Calculated properties

InP (indium phosphide), native In interstitial (Inᵢ), charge +3, atom: In with 4 P at 2.58 Å and 6 In at 3.17 Å, part of the defect
functional: r²SCAN ΔSCF
remark: such values missed their lab check, which had only other elements; one k-point can split like atoms by about 0.3 eV
initial-state term of ΔEB(In 3d) (defective minus perfect crystal): 1.71 eV